Crystal & Symmetry & Functional & Remark & ΔE_mix vs. Fm-3m LiH and Fm-3m LiI [meV/atom] \\
\hline
H3 I1 Li4 & Pm-3m & LDA & doubtful: the cell and its end members may not have kept one structure & 351.9 \\